Simulation summary

antipolar orthorhombic (Pbca) HfO2 with Al on 12.5% of the cation sites and F on 6.25% of the anion sites, stress-free, one quasi-random Hf28Al4O60F4 cell | HSE06 on r2SCAN+rVV10 geometries (remark: not checked against measurements) | calculated band gap E_g (counting any defect levels) 5.9 eV